Simulation summary

ordered Hf$_{0.5}$Ti$_{0.5}$Al$_{2}$ (space group F$\bar{4}$3m)
functional: HSEsol
average DOS within approximately ±0.4 eV of the Fermi level: 0.254 states/eV per atom

CoGe$_{4}$Ni$_{7}$ (space group Pm), neutral vacancy on the nickel sublattice (site 5 of 7), cell size N$_{atoms}$ = 24
functional: HSE06
average DOS within approximately ±0.4 eV of the Fermi level: 0.292 states/eV per atom

Sr3Fe2CoO9 (space group P-3m1)
functional: HSE06
remark: doubtful: the cells may be in different spin or electronic states, so their differences needn't come from the stated change
average DOS within approximately ±0.4 eV of the Fermi level: 0.079 states/eV per atom
electron spin polarization in an energy window around E$_{F}$: 77.58 %
largest local magnetic moment (spin contribution): 3.512 μ_B

palladium triphosphide (PdP$_{3}$) (space group Im$\bar{3}$)
functional: r²SCAN+D3(BJ)-ATM+SOC
average DOS within approximately ±0.4 eV of the Fermi level: 0.382 states/eV per atom